We ran r2SCAN+U on CrGeMoO6 (P42nm) (temperature: 300) and found that its 4-phonon to total scattering rate ratio τ_4ph⁻¹/τ_tot⁻¹ for heat-carrying modes (phonon BTE, r2SCAN+U, 300 K) is 2.5 %, its MFP above which phonons contribute half of κL at room temperature from the Boltzmann transport equation with r²SCAN+U is 112.8 nm and its increase in κL for isotopically pure versus natural material at room temperature in r2SCAN+U is 3.2 %.